[r²SCAN+rVV10] C₂₄H₂₂Na₂O₁₂P₄ (space group P-1): density-of-states mass of conduction electrons = 6.4 m0, 300 K effective density of conduction-band states NC = 4.1e+20 cm⁻³, energy offset of the second conduction band from the first = 0.13 eV, mh* = 10 m0, valence band DOS mass = 7.3 m0, hole effective density of states (Nv) at 300 K = 5e+20 cm⁻³
[r²SCAN+rVV10] BiCd₂I (space group I-42d): density-of-states mass of conduction electrons = 0.041 m0, 300 K effective density of conduction-band states NC = 2.1e+17 cm⁻³, energy offset of the second conduction band from the first = 2.25 eV, mh* = 1.3 m0, valence band DOS mass = 3.9 m0, hole effective density of states (Nv) at 300 K = 1.9e+20 cm⁻³
[DFT (r2SCAN)] FrBiSe₂O₈ (space group R-3): density-of-states mass of conduction electrons = 0.68 m0, 300 K effective density of conduction-band states NC = 1.4e+19 cm⁻³, energy offset of the second conduction band from the first = 1.26 eV, mh* = 8.3 m0, valence band DOS mass = 14 m0, hole effective density of states (Nv) at 300 K = 1.3e+21 cm⁻³
[r²SCAN+rVV10] C₁₈H₂₄N₄O₈S₂ (space group P-1): density-of-states mass of conduction electrons = 11 m0, 300 K effective density of conduction-band states NC = 9.5e+20 cm⁻³, energy offset of the second conduction band from the first = 0.92 eV, mh* = 22 m0, valence band DOS mass = 12 m0, hole effective density of states (Nv) at 300 K = 1.1e+21 cm⁻³
[r²SCAN+rVV10] PuLi₂Br₆ (space group P-31c): density-of-states mass of conduction electrons = 15 m0, 300 K effective density of conduction-band states NC = 1.4e+21 cm⁻³, energy offset of the next same-spin conduction band = 0.00 eV, separation between the spin-up and spin-down conduction band minima = 1.15 eV, mh* = 2.5 m0, valence band DOS mass = 1.7 m0
[r²SCAN+rVV10] SrRbBrCl₂ (space group P4/mbm): density-of-states mass of conduction electrons = 0.41 m0, 300 K effective density of conduction-band states NC = 6.6e+18 cm⁻³, energy offset of the second conduction band from the first = 0.78 eV, mh* = 3.8 m0, valence band DOS mass = 8.6 m0, hole effective density of states (Nv) at 300 K = 6.4e+20 cm⁻³
[DFT (r2SCAN)] LaGeN₂ (space group C2/c): density-of-states mass of conduction electrons = 0.59 m0, 300 K effective density of conduction-band states NC = 1.1e+19 cm⁻³, energy offset of the second conduction band from the first = 0.39 eV, mh* = 1.8 m0, valence band DOS mass = 2.0 m0, hole effective density of states (Nv) at 300 K = 7.2e+19 cm⁻³
[r²SCAN+rVV10] Cu₂TlKCl₆ (space group R-3): density-of-states mass of conduction electrons = 0.45 m0, 300 K effective density of conduction-band states NC = 7.5e+18 cm⁻³, energy offset of the second conduction band from the first = 3.85 eV, mh* = 5.9 m0, valence band DOS mass = 12 m0, hole effective density of states (Nv) at 300 K = 1.1e+21 cm⁻³
[DFT (r2SCAN)] Mo₂CuO₇ (space group P2/c): density-of-states mass of conduction electrons = 4.1 m0, 300 K effective density of conduction-band states NC = 2.1e+20 cm⁻³, energy offset of the next same-spin conduction band = 0.09 eV, valence band DOS mass = 13 m0, hole effective density of states (Nv) at 300 K = 1.2e+21 cm⁻³, spacing between the uppermost valence band and the next one of like spin = 0.07 eV
[r²SCAN+rVV10] Rb2Ca2USe6 (space group C2/m): density-of-states mass of conduction electrons = 31 m0, 300 K effective density of conduction-band states NC = 4.3e+21 cm⁻³, energy offset of the second conduction band from the first = 0.27 eV, mh* = 2.6 m0, valence band DOS mass = 3.1 m0, hole effective density of states (Nv) at 300 K = 1.4e+20 cm⁻³
[DFT (r2SCAN)] Na3ReO5 (space group P3121): density-of-states mass of conduction electrons = 11 m0, 300 K effective density of conduction-band states NC = 9.3e+20 cm⁻³, energy offset of the second conduction band from the first = 0.02 eV, mh* = 27 m0, valence band DOS mass = 27 m0, hole effective density of states (Nv) at 300 K = 3.6e+21 cm⁻³
[DFT (r2SCAN)] TaY₂LaO₇ (space group Cmcm): density-of-states mass of conduction electrons = 3.5 m0, 300 K effective density of conduction-band states NC = 1.6e+20 cm⁻³, energy offset of the second conduction band from the first = 0.00 eV, mh* = 1.8 m0, valence band DOS mass = 2.1 m0, hole effective density of states (Nv) at 300 K = 7.6e+19 cm⁻³